compound & symmetry & method & remark & wavenumber of the lowest-lying optical phonon at the Brillouin zone centre (negative if imaginary) [cm⁻¹] \\
\hline
YTlSSe & P63mc & PBEsol & - & 33.66 \\
TiNaCs$_{2}$Br$_{6}$ & Fm$\bar{3}$m & PET-OMat-S (machine-learned potential) & - & 13.78 \\
Pd$_{8}$Cr & I4/mmm & r²SCAN & not the ground state & 110.2 \\
NiRuTi$_{2}$Sb$_{2}$ & I$\bar{4}$2d & PBEsol & - & 107.8 \\
IrV$_{2}$Te$_{6}$ & C2/m & MACE-MPA-0 (machine-learned potential) & - & 45.20 \\
GaTl$_{2}$LiF$_{6}$ & P$\bar{3}$m1 & SevenNet-l3i5 (machine-learned potential) & - & -31.57 \\
FeIr2Ni8 & C2/m & MACE-MPA-0 (machine-learned potential) & - & 110.4 \\
Zn$_{2}$PdZr$_{3}$ & P4/mmm & PBEsol & - & 82.51 \\
Zn$_{2}$NiCo & Fm$\bar{3}$m & PBEsol & - & 208.2 \\
Pd$_{4}$RuTi$_{3}$ & P4/mmm & PBEsol & - & 70.88 \\
HfZrCS & R3m & MACE-MPA-0 (machine-learned potential) & - & 128.5 \\
Mg2La3In & P4/mmm & PBEsol & - & 53.31 \\
Mo2S3Te & P2/m & rVV10 & - & 23.65 \\
Mn$_{2}$SSe$_{2}$ & R$\bar{3}$m & LDA & - & 78.14 \\
NiSc$_{2}$As & Amm2 & PBEsol & - & 131.9 \\
MnCo5 & P4/mmm & SevenNet-0 (machine-learned potential) & - & 93.89 \\
In6HgTe4 & P-1 & PBEsol & - & 15.14 \\
InAuMgCa & Cmc2$_{1}$ & PET-OMAD-S (machine-learned potential) & - & 62.17 \\
ZrWGe & Pnma & SevenNet-0 (machine-learned potential) & doubtful: it relaxed to a cell whose proportions differ from the given one's by over 8% & 79.16 \\
Al$_{7}$Mg$_{2}$Ca$_{3}$ & C2/m & PET-MAD-S 1.6 (machine-learned potential) & - & 100.1 \\
CrPdAs & Pnma & MACE-MPA-0 (machine-learned potential) & - & 37.25 \\
NbS$_{2}$H & R3m & rev-vdW-DF2 & - & 250.0 \\
Al$_{7}$Ta$_{6}$ & R$\bar{3}$m & PET-OMat-S (machine-learned potential) & - & 77.93 \\
ordered Cd$_{0.4}$Hg$_{0.2}$Zn$_{0.4}$S & Cm & SevenNet-0 (machine-learned potential) & - & 33.70 \\
Y3Au2Zn3 & Cmcm & PBEsol & - & 35.84 \\
Ni$_{2}$Co$_{7}$ & P$\bar{3}$1m & EAM (force field) & - & 97.47 \\
Cu$_{2}$MgCaP$_{2}$ & P$\bar{3}$m1 & PBEsol & - & 97.75 \\
Hf2MnB2 & P4/mbm & PBEsol & - & 88.85 \\
TaAu5 & C2/m & PBEsol & - & 41.57 \\
CdCa$_{2}$I$_{6}$ & C2/m & rVV10 & - & 27.07 \\
CoMnVSi & F$\bar{4}$3m & PBEsol & - & 255.5 \\
Zn$_{3}$Mg$_{6}$Sr$_{2}$ & P$\bar{6}$2m & MACE-MPA-0 (machine-learned potential) & - & 68.40 \\